Simulation summary

According to DD-PBE0 on HSE06 geometries, Tc(Al) in alpha-Al₂O₃ (R3̄c) (charge +1, spin 3/2, about C3 symmetry, nucleus: Al with 6 O at 1.85 to 1.98 Å, 3.52 Å from the atom with the most spin, mean of 3 alike) (remark: the isotropic part lacks core polarization) has an a_iso(²⁷Al) of 2.26 MHz and a b(²⁷Al) = (A∥ − A_iso)/2 of 0.60 MHz.